Compound	Space group	Method	Titanium 3d density of states at the Fermi energy per eV per titanium atom	Palladium 4d density of states at the Fermi energy per eV per palladium atom	Bismuth 6s density of states at the Fermi energy per eV per bismuth atom	Bismuth 6p density of states at the Fermi energy per eV per bismuth atom
BiPdTi$_{2}$	P$\bar{3}$m1, no. 164	r2SCAN+rVV10	0.76	0.17	0.020	0.47